Calculated properties

At the DFT-r2SCAN level, intermetallic HfPd4Zn5 (1 0 1) (P4/mmm, no. 123) (film thickness 9.1 Å) shows a density of states N(E) averaged over approximately E_F ± 0.2 eV of 0.485 states/eV per atom.
At the HSE06+D3(BJ) level, the niobium selenide NbSe5 (Cmcm, no. 63) (remark: doubtful: it includes the strain energy of another functional's geometry) shows a ΔH_f of -0.43 eV/atom.
At the DFT-PBEsol level, Ni2AuAg3Pd6In3 (Cm, no. 8) shows a cell volume per atom of 16.0 A^3/atom.
According to PET-OMat-S (machine-learned potential), a neutral Pd interstitial in MnPt4PdAs (P4/mmm) (28-atom cell, from the pure elements) has a formation energy of 1.35 eV.
At the DFT-PBEsol level, a (111) film of intermetallic TaRh3 (about 11 Å thick, with cobalt in place of the outermost rhodium) shows a net magnetic moment μ of 0.35 μB per atom.
According to optPBE-vdW, intermetallic FePd2Cu (1 1 0) (P4/mmm, no. 123) (film thickness 3.8 Å) has a net magnetic moment μ of 0.98 μB per atom.
At the r²SCAN+SOC level, the (100) surface of TaW4 (I4/m) (7.1 Å film) shows an E_vac − E_F of 4.44 eV.
At the DFT-HSE06 level, the (1 0 0) surface plane of indium aluminum phosphide InAl4P5 (I-4, no. 82) (film thickness 8.8 Å) shows an E_surf of 1.63 J/m².
At the PET-OMat-S (machine-learned potential) level, Nb16CuPt (Cmmm) shows a ΔH_f of -0.04 eV/atom.
According to SevenNet-l3i5 (machine-learned potential), a neutral hafnium-on-indium antisite defect in magnesium hafnium indium nitride MgHf4InN2 (P-6m2, no. 187) (32-site supercell, all Δμ = 0 relative to the elemental phases) has a formation energy of 0.68 eV.
At the DFT-PBEsol level, K2Ag2GeSe4 (Fddd, no. 70) shows a ΔH_f of -0.60 eV/atom.
At the DFT-PBEsol level, a neutral Ge-on-Sb antisite in Sr5Ge2Sb (Fmmm) (32-atom cell, from the pure elements) shows a formation energy of 1.26 eV.
According to DFT-HSE06, Sr2OPo (0 0 1) (P4/nmm, no. 129) (film thickness 9.5 Å) has a ⟨d_NN⟩ of 2.640 Å, a z_max − z_min of the slab's atomic positions of 6.155 Å and a closest atom–atom distance of 2.304 Å.
At the PBEsol+D3(BJ) level, a sheet of In2Ga2SSe3 (Pm, no. 6) (2 monolayers) shows an orientationally averaged effective hole mass (harmonic average) of 3.060 m_0.
At the HISS level, the (101) surface of ScHf4Zn5 (P4/mmm) (9.6 Å film) shows a density of states N(E) averaged over approximately E_F ± 0.2 eV of 0.506 states/eV per atom.
At the DFT-HSE06 level, a cadmium-for-iridium substitution in pyrite IrO2 (1 in every 16 substituted) (remark: doubtful: the average over energy may be far from the value at the Fermi level itself, and can even change the other way) shows a density of states N(E) averaged over approximately E_F ± 0.4 eV of 0.469 states/eV per atom.
According to DFT-r2SCAN, a vanadium-for-niobium substitution in intermetallic NbMnFeAl (F-43m, no. 216) (1 in every 8 substituted) (remark: doubtful) has a density of states N(E) averaged over approximately E_F ± 0.4 eV of 0.566 states/eV per atom, a near-E_F spin polarization of -18.74 %, a total magnetic moment per cell of 39.5 μ_B and a largest local spin magnetic moment μ_spin of 3.509 μ_B.
According to DFT-PBEsol, intermetallic PdTl2 (1 0 1) (I4/mcm, no. 140) (film thickness 4.4 Å) has a density of states N(E) averaged over approximately E_F ± 0.2 eV of 0.485 states/eV per atom.
According to DFT-PBEsol, PdNi3In6 (P3m1) (remark: without LO-TO splitting) has an ω_max(Γ) of 218 1/cm.
According to mBEEF, Sr8N4O (F-43m, no. 216) has a computed direct band gap of 0.923 eV.
According to DFT-r2SCAN, the thallium manganese vanadium chloride TlMnVCl6 (P312, no. 149) has a net magnetic moment μ of 0.78 μB per atom.
At the PBEsol+DMFT level, the barium molybdenum tungsten oxide Ba2MoWO6 (Fm-3m, no. 225) shows a largest lasting magnetic moment of any d shell in the paramagnetic regime of 1.681 μ_B, a highest instantaneous on-site magnetic moment of the d electrons of 2.255 μ_B and a QP mass enhancement of 3.512.
At the DFT (LDA) level, Bi substituting for Mo in Mo3Ir (Pm-3n) (1 in 24) (remark: doubtful: it includes the strain energy of another functional's geometry) shows a ΔE_sub of 2.79 eV.
According to DFT-r2SCAN, dittmarite-type KH2CoPO5 has a unit cell dimension a of 5.580 Å, a unit-cell parameter b of 8.207 Å and a unit-cell edge length c of 4.779 Å.
At the SOGGA level, an iron-for-copper substitution in intermetallic RhCu2Al4 (Cmmm, no. 65) (1 in every 8 substituted) (remark: doubtful) shows a total magnetic moment per cell of 0.391 μ_B and a largest local spin magnetic moment μ_spin of 0.366 μ_B.
At the AM05 level, the (11-20) surface plane of platinum palladium germanide Pt2PdGe4 (R-3m, no. 166) (film thickness 6.0 Å) (remark: doubtful: it includes the strain energy of another functional's geometry) shows an E_surf of 1.04 J/m².
According to DFT-r2SCAN, a neutral Ga vacancy in InGaS2 (P63mc) (32-atom cell, from the pure elements) (remark: doubtful: it includes the strain energy of another functional's geometry) has a formation energy of 2.78 eV.
According to HSE06+D3(BJ), a phosphorus-for-sulfur substitution (site 2 of 3) in W2S3Se (P1, no. 1) (1 in every 18 substituted) has a ΔE_sub of 2.00 eV.
According to DFT-r2SCAN, the (0001) surface of D024 TiPt3 (P63/mmc) (15.7 Å film) has a computed energy gap of 0.00 eV.
At the MS-PBEl level, intermetallic Mg3HfPd4 (1 1 0) (P4/mmm, no. 123) (film thickness 11.5 Å) shows a density of states N(E) averaged over approximately E_F ± 0.2 eV of 0.459 states/eV per atom.
According to MS0, the zinc copper molybdenum oxide ZnCuMo2O8 (P-1, no. 2) has a net magnetic moment μ of 0.08 μB per atom.
According to r²SCAN+rVV10, Ti3FePd12 (P-6m2) has a density of states N(E) averaged over approximately E_F ± 0.4 eV of 0.422 states/eV per atom, a near-E_F spin polarization of -13.71 % and a largest local spin magnetic moment μ_spin of 3.694 μ_B.